Calculated properties

compound, symmetry, case, method, remark, result
clean Ru(0001), -, "Si atom (in Cl3Si; bonded to 3 Cl, and to Ru of the surface) of the adsorbed product of the step SiCl4 → SiCl3* + Cl*, coverage 0.99 per nm²", r2SCAN on r2SCAN+rVV10 geometries, the product may have lower forms, "Bader charge on Si in the ground state 1.96 e; Si Bader charge (core-hole state, incl. hole charge) 1.17 e; gain in QTAIM electron population of the adsorbate due to the core hole (exaggerates the charge transfer) 1.13"
Ti(N(CH3)2)2Cl2 adsorbed on Si-terminated C49-TiSi2(021) (axes a < c < b), -, -, rev-vdW-DF2, "some starts fell apart, so it may be short-lived", maximum C-N bond length within the adsorbate 1.48 Å; maximum Ti-Cl bond length within the adsorbate 2.36 Å
clean Ag(111), -, "ordered monolayer of the phosphonic acid C4H11O3P (R-PO(OH)2 → RPO3* + H2, R = butyl), 3.47 molecules per nm², 1 per cell", r2SCAN+rVV10 on rev-vdW-DF2 geometries, this kind of calculation missed its lab check; such changes were mostly too negative, WF shift vs. uncoated substrate 0.23 eV
zircon (ZrSiO4), -, "point defect P_Si, charge 0, spin 1/2, about Cs symmetry, nucleus: P with 4 O at 1.52 to 1.55 Å, part of the defect, 3.69 Å from the atom with the most spin", r2SCAN on HSE06 geometries, this charge is never the stable one; the isotropic part lacks core polarization, A_iso(³¹P) 7.50 MHz; axial hyperfine parameter b of phosphorus-31 (with A∥ = a + 2b) 4.43 MHz
parallel bilayer of CdI2-type ZnBr2 on ZrSe2 with its upper layer shifted 1/6 of the cell's long diagonal from AbC CaB stacking, -, "sites lettered from the bottom, anions in capitals, strained to a common lattice, AbC AbC is at 1/3", r2SCAN+rVV10, not checked against measurements, E_rel (reference: AbC AbC stacking) 42.02 meV per unit cell; vdW gap d_vdW (atomic plane to atomic plane) 3.540 Å; potential step (top vacuum minus bottom vacuum) 112.8 mV
"vacancy-compensated Ga-doped Pca2₁ ZrO2, Ga on 6.25% of cation sites and vacancies on 1.56% of O sites", -, "(001) film at -3% biaxial strain, one quasi-random Zr30Ga2O63 cell, uniform polarization reversal with the polar and spacer layers swapping roles", GGA-PBEsol, not checked against measurements, "ΔE_sw (switching barrier) 39.7 meV per formula unit; energy offset of the reversed-polarization state from the starting state, without dopant migration 32.4 meV per formula unit; P_sp (half the switching charge along c) 53.2 μC/cm2"
"dehydrated a-SiO2 surface carrying free OH groups (1.4 per nm²) alongside strained, exposed Si atoms", -, "C atom (bonded to 2 H, N and C; one of 4 alike) of intact adsorbed SiH2(NEt2)2, coverage 0.69 per nm²", PBEsol ΔSCF on r2SCAN+rVV10 geometries, "its lab check passed, but had no case like this; one small patch, and a learned potential made the glass; the surface is metastable, as it has a lower form; at best metastable, as a reacted form is lower", "C 1s core-level binding energy (CLBE, from the surface's pre-adsorption vacuum level, aligned to one measured peak) 292.05 eV"
m-zirconia, -, "Sr_Zr-Si_Zr complex, charge -1, spin 1/2, about C1 symmetry, nucleus: O with 1 O at 2.11 Å and 3 Zr at 2.17 to 2.27 Å, with the most spin", r2SCAN on HSE06 geometries, this charge is never the stable one, oxygen-17 quadrupole coupling constant (QCC) -10.1 MHz; Voronoi spin population of the atom 0.636 electrons
α-quartz germanium dioxide, -, "V_O-Hf_Ge complex, charge +2, atom: O with 3 Ge at 1.87 to 1.93 Å, 1.9 Å from the defect", PBEsol ΔSCF on r2SCAN geometries, such values missed their lab check, O 1s core-level shift relative to the perfect crystal 2.30 eV
amorphous InZnO_x (In/Zn = 1/3), -, "O atom (bonded to 2 In and 2 Zn; 2.64 Å from the defect) at interstitial H (charge -1; as H on metal; nearest metals Zn at 1.7 Å, In at 1.9 Å, Zn at 2.2 Å, In at 2.5 Å and Zn at 2.9 Å)", r²SCAN, "not checked against measurements; a learned potential made the glass; usually not the lowest form at this charge; without the cell's charged background, about 0.2 eV higher per unit of positive charge; with the core hole its sign may differ", "O 1s binding energy shift in the initial-state approximation, relative to the O mean in the pristine film -0.25 eV; initial-state chemical shift of the O 1s XPS binding energy from the same atom's defect-free value -0.35 eV"
Pt(CH2CHCH2)2* + O* -> Pt(CH2CHCH2)(CH2CHCH)* + OH* on Pt (111), -, -, r2SCAN+rVV10//rev-vdW-DF2, this method puts whole depositions too far uphill, energy of reaction with all species adsorbed separately -0.02 eV
Al_Si defect near the interface of SiO2 with the polar faces of Al0.25Ga0.75N, -, "1.3 Å into the amorphous SiO2 from interface 2, the N face, (000-1), of Al0.25Ga0.75N against SiO2, at a site bonded to 1 N + 3 O", HSE, one site in one model; involves a charge at which the stack's own anions bond to each other; this method missed its lab check, effective correlation energy U_eff at charge state 0 0.05 eV
vanadium disilicide, "P6222, no. 180", "Br bound to the V vacancy, Br next to 4 V and 8 Si, one Si atom moved from its own site to a site of V, including the vacancy's formation, Br taken from Br2 gas, removed V referred to the pure element", PBEsol on rescaled r2SCAN geometries, not checked against measurements, solution energy without ZPE correction 6.52 eV; dissolution energy with r2SCAN zero-point correction 6.55 eV
clean GaAs(110), -, "neutral B atom on Ga's site, 1.35 nm² cell", r2SCAN+rVV10, -, net Bader charge on the B atom in the outermost atomic layer 0.13 e; Bader charge of the B atom in the second atomic layer 0.23 e; third-layer B Bader charge 0.24 e; Bader charge of the B atom in the fourth atomic layer 0.25 e; sixth-layer B Bader charge 0.25 e
amorphous Ga-Zn oxide (Ga:Zn = 1:5), -, "H atom (neighbours Zn at 1.74 Å (which has 4 O), Zn at 1.76 Å (4 O); nearest O at 2.64 and 2.65 Å) at an O vacancy with one H 2.3 Å away (charge -1; as H on metal; the missing O was bonded to 2 Ga and 1 Zn; the metals nearest to the vacant site are Ga at 1.6 Å, Ga at 1.8 Å, Zn at 2.5 Å, Zn at 2.9 Å and Zn at 3.3 Å)", LAK on r2SCAN geometries, "such values missed their lab check, which had only other elements; a learned potential made the glass; metals trap two of the electrons, and in HSE06 such forms are almost never as stable as charge +1", NQCC C_Q for ²H 0.062 MHz; quadrupole asymmetry parameter η 0.07
amorphous phase of In-Ga-Zn-O with 1:4:1 cation stoichiometry, -, "Ga atom (neighbours O at 1.86, 1.87 and 1.90 Å; H at 1.55 Å; nearest metal Zn at 2.96 Å; 1.55 Å from the defect) at an O vacancy holding one H (charge +1; as H on metal; the missing O was bonded to 1 In and 3 Ga; nearest metals Ga at 1.9 Å, Ga at 2.1 Å, Ga at 2.5 Å, In at 2.5 Å and Ga at 3.2 Å)", r2SCAN ΔSCF, "not checked against measurements; a learned potential made the glass; without the cell's charged background, about 0.2 eV higher per unit of positive charge", "Ga 2p chemical shift in binding energy, referenced to the average of all Ga sites in the defect-free film 0.35 eV"